Computed values

## trigonal Ga2Al2P3As [P3m1, #156], cell parameters taken from Ga2Al2P3Sb
GGA-PBEsol results
lowest q = 0 optical phonon frequency ν_opt (minus sign if imaginary): 57.13 1/cm

## cubic Ba3GeN [Pm-3m, #221]
PET-OMAD-S (machine-learned potential) results
remark: without LO-TO splitting
highest-frequency Γ mode without LO–TO splitting: 114 1/cm

## MoSi2-type Au2Al, biaxial ε_∥ = -0.5%, (001) plane
HSE12 results
calculated E_g: 0.0 eV
experimental value: unstrained Au2Al (phase not stated): band gap = 0 eV (metallic, no gap)

## ferroelectric orthorhombic hafnia, P = 10 GPa
HSE results
calculated minimum direct band gap: 6.366 eV
experimental value: HfO2 (phase not stated) at ambient pressure: smallest direct gap = 5.9 eV

## B4PBiSb2 [R3m]
r²SCAN results
directionally averaged hole effective mass (harmonic mean): 0.196 m_e

## tetragonal CaRhAl5 [P4/mmm, #123]
GGA-PBEsol results
electronic density of states near the Fermi level (within about 0.2 eV): 0.323 states/eV per atom
Hill shear modulus: 64.69 GPa
Hill-averaged Young's modulus: 155.5 GPa
elastic constant C11: 184.9 GPa
elastic constant C12: 29.91 GPa
elastic constant C13: 47.48 GPa

## La2Y2Sn2O [I4/mmm]
HISS results
calculated E_g: 0.0 eV

## triclinic Ag2GaBTe3Se [P1, #1]
r²SCAN results
average volume per atom: 26 Å3/atom